Simulation summary

At the LAK on r2SCAN geometries level, a Ga atom (bonded to 4 O at 1.80 to 1.93 Å) in low-density amorphous InGaZnO4 (4.75 g/cm³) (pristine structure from quench run 4) (remark: such values missed their lab check; a learned potential made the glass) shows a quadrupole coupling C_Q of ⁷¹Ga of 18.4 MHz.